{"formula": "Cs3HF2", "sg": "Immm, orthorhombic", "case": "neutral O interstitial, 30-atom cell, from the pure elements", "xc": "MS2", "remark": "doubtful: it includes the strain energy of another functional's geometry", "E_f [eV]": -3.31}
{"formula": "Al6P5As", "sg": "Pm", "case": "neutral Al vacancy (site 2 of 6), 24-atom cell, from the pure elements", "xc": "DFT (PBEsol)", "E_f [eV]": 4.81}
{"formula": "KSb2", "sg": "Fd-3m, cubic", "case": "neutral O interstitial, 24-atom cell, K-rich", "xc": "DFT-LDA", "remark": "doubtful: it includes the strain energy of another functional's geometry", "E_f [eV]": -1.66}
{"formula": "BaSrTi2O6", "sg": "R3m", "case": "neutral O vacancy (5-fold site), 30-atom cell, from the pure elements", "xc": "r2SCAN meta-GGA", "E_f [eV]": 5.79}
{"formula": "Al3InSc4N8", "sg": "C2/m, monoclinic", "case": "neutral vacancy on the N sublattice (next to 4 Al and 2 Sc), 48-atom cell, from the pure elements", "xc": "r2SCAN meta-GGA", "E_f [eV]": 4.09}
{"formula": "Ga7PAs5Sb", "sg": "Cm, monoclinic", "case": "neutral P on the As site (site 3 of 5), 42-atom cell, from the pure elements", "xc": "DFT-LDA", "remark": "doubtful: it includes the strain energy of another functional's geometry", "E_f [eV]": -0.03}
{"formula": "Hg2TeSe", "sg": "P-4m2", "case": "neutral Hg-on-Se antisite, 32-atom cell, from the pure elements", "xc": "PET-OMAD-S (machine-learned potential)", "E_f [eV]": 1.25}
{"formula": "Al2GaInO6", "sg": "Cm, monoclinic", "case": "neutral O interstitial, 30-atom cell, from the pure elements", "xc": "optB88-vdW", "remark": "doubtful: it includes the strain energy of another functional's geometry", "E_f [eV]": 1.93}
{"formula": "Al4ZnPd", "sg": "R-3m, rhombohedral", "case": "neutral Pd on the Zn site, 24-atom cell, from the pure elements", "xc": "PET-OMAD-S (machine-learned potential)", "E_f [eV]": -1.89}
{"formula": "Pt2Se3Te", "sg": "P-3m1, trigonal", "case": "neutral Se interstitial, 36-atom cell, from the pure elements", "xc": "rev-vdW-DF2", "remark": "doubtful: it includes the strain energy of another functional's geometry", "E_f [eV]": 3.29}
{"formula": "AlScY2O6", "sg": "R-3, rhombohedral", "case": "neutral vacancy on the Al sublattice, 40-atom cell, from the pure elements", "xc": "r2SCAN meta-GGA", "E_f [eV]": 13.16}
{"formula": "ZrHf3C4", "sg": "R-3m, rhombohedral", "case": "neutral vacancy on the Hf sublattice (site 1 of 2), 32-atom cell, from the pure elements", "xc": "PET-MAD-S 1.6 (machine-learned potential)", "E_f [eV]": 9.46}
{"formula": "InGaS2", "sg": "R3m", "case": "neutral O interstitial, 28-atom cell, from the pure elements", "xc": "MACE-MPA-0 (machine-learned potential)", "remark": "doubtful: it includes the strain energy of another functional's geometry", "E_f [eV]": -0.57}
{"formula": "GaIn3P3As", "sg": "R3m, rhombohedral", "case": "neutral vacancy on the As sublattice, 32-atom cell, from the pure elements", "xc": "DFT-LDA", "remark": "doubtful: it includes the strain energy of another functional's geometry", "E_f [eV]": 2.37}
{"formula": "Ti2ZrN3", "sg": "P-3m1, trigonal", "case": "neutral H interstitial, 24-atom cell, from the pure elements", "xc": "MACE-MPA-0 (machine-learned potential)", "E_f [eV]": 1.29}
{"formula": "titanium dioxide", "sg": "P6422, hexagonal", "case": "neutral vacancy on the Ti sublattice, 27-atom cell, O-rich", "xc": "SevenNet-0 (machine-learned potential)", "E_f [eV]": 4.43}
{"formula": "W7Ti", "sg": "P2/m, monoclinic", "case": "neutral Ti on the W site (site 2 of 4), 32-atom cell, Ti-rich", "xc": "PET-OMat-S (machine-learned potential)", "E_f [eV]": 0.00}
{"formula": "ceria (CeO2)", "sg": "Fm-3m, cubic", "case": "neutral F interstitial, 24-atom cell, Ce-rich", "xc": "SevenNet-0 (machine-learned potential)", "E_f [eV]": -0.55}
{"formula": "defect chalcopyrite zinc thiogallate", "case": "neutral vacancy on the S sublattice, 35-atom cell, from the pure elements", "xc": "r2SCAN meta-GGA", "E_f [eV]": 2.97}
{"formula": "GaInAsSb", "sg": "Pm, monoclinic", "case": "neutral Ga on the In site (site 2 of 2), 32-atom cell, from the pure elements", "xc": "DFT (PBE)", "remark": "doubtful", "E_f [eV]": -0.16}
{"formula": "Zr2HfN3", "sg": "I4/mmm, tetragonal", "case": "neutral vacancy on the N sublattice (next to 1 Hf and 5 Zr), 30-atom cell, from the pure elements", "xc": "DFT (PBEsol)", "E_f [eV]": 3.50}
{"formula": "SnSiO4", "sg": "Cmmm", "case": "neutral Si vacancy, 24-atom cell, from the pure elements", "xc": "DFT (PBE)", "E_f [eV]": 12.66}
{"formula": "cuprous oxide", "sg": "Pn-3m, cubic", "case": "neutral vacancy on the O sublattice, 24-atom cell, O-rich", "xc": "r²SCAN+D3(BJ)", "remark": "doubtful: it includes the strain energy of another functional's geometry", "E_f [eV]": 2.28}
{"formula": "Al3PAs2", "sg": "Cc", "case": "neutral Al vacancy (site 2 of 3), 36-atom cell, from the pure elements", "xc": "r2SCAN meta-GGA", "remark": "doubtful: it includes the strain energy of another functional's geometry", "E_f [eV]": 4.94}
{"formula": "ReSTe", "sg": "I-4m2, tetragonal", "case": "neutral vacancy on the S sublattice, 24-atom cell, from the pure elements", "xc": "SevenNet-l3i5 (machine-learned potential)", "E_f [eV]": 2.23}
{"formula": "Al2GaN3", "sg": "Cmc21, orthorhombic", "case": "neutral Al on the Ga site, 48-atom cell, from the pure elements", "xc": "r²SCAN+D3(BJ)", "E_f [eV]": -1.96}
{"formula": "Co2BeSi", "sg": "Fm-3m, cubic", "case": "neutral vacancy on the Be sublattice, 32-atom cell, from the pure elements", "xc": "DFT (PBE)", "remark": "doubtful: it includes the strain energy of another functional's geometry", "E_f [eV]": 1.03}
{"formula": "ZnCdMg2O4", "sg": "P1, triclinic", "case": "neutral vacancy on the O sublattice (site 6 of 8), 32-atom cell, from the pure elements", "xc": "MACE-MPA-0+D3(BJ) (machine-learned potential)", "E_f [eV]": 5.35}
{"formula": "AlGaAsSb", "sg": "R3m, rhombohedral", "case": "neutral vacancy on the As sublattice, 28-atom cell, from the pure elements", "xc": "DFT (PBE)", "E_f [eV]": 2.95}
{"formula": "chalcopyrite MgSiAs2", "sg": "I-42d", "case": "neutral Li interstitial, 32-atom cell, from the pure elements", "xc": "optB88-vdW", "remark": "doubtful: it includes the strain energy of another functional's geometry", "E_f [eV]": 0.57}
{"formula": "Mo3TiN4", "sg": "P63/mmc, hexagonal", "case": "neutral Mo on the Ti site, 32-atom cell, from the pure elements", "xc": "PET-OMat-S (machine-learned potential)", "E_f [eV]": 2.03}
{"formula": "Ga4In2AsSb5", "sg": "Pm, monoclinic", "case": "neutral vacancy on the Sb sublattice (site 2 of 5), 24-atom cell, from the pure elements", "xc": "r2SCAN meta-GGA", "E_f [eV]": 2.98}